First-principles data

monoclinic ZnSrSeO5 [C2/c] by DFT-PBEsol (remark: without LO-TO splitting) => top zone-centre optical mode 703 cm⁻¹
orthorhombic La3As2S [Immm] by HISS (remark: without LO-TO splitting) => top zone-centre optical mode 223 cm⁻¹
Fe3Si [Fm-3m], -3.6% uniaxial strain along [110], other dimensions held by DFT-PBEsol (remark: without LO-TO splitting) => top zone-centre optical mode 399 cm⁻¹
tetragonal intermetallic Cu2IrHg [P4/mmm], on the lattice of Cu2IrZn by DFT-HSE06 (remark: without LO-TO splitting) => top zone-centre optical mode 259 cm⁻¹